Ga_In near the a-HfO2/a-In2O3 interface, a-In2O3 side of interface 1, d = 3.1 Å / DFT (r2SCAN) (remark: one site in one model; a metastable level in HSE06; the glass itself may hold the carrier; involves a charge at which the stack's own anions bond to each other; the same calculation in HSE06 missed its lab check) / Et − Ev (+2/+1), a-In2O3: 1.11 eV